Calculated properties

When Co2MnNiB2 (space group Fmm2) (shear strain of +0.75% between the [001] and [100] directions) is calculated with AM05, the density of states within about 0.2 eV of the Fermi level is 0.994 states/eV per atom, the spin polarisation near the Fermi level is -38.34 % and the largest spin moment on one atom is 2.446 μB.